DFT results

r²SCAN predicts that tetragonal Sb1 Sc5 Zn2 (I4/mcm, no. 140) has a DOS at E_F of 0.70 per eV per atom.
r²SCAN+rVV10 predicts that hexagonal Ag1 Au1 Ba2 P2 (P-6m2, no. 187) has a ΔE_f of -0.96 eV atom⁻¹.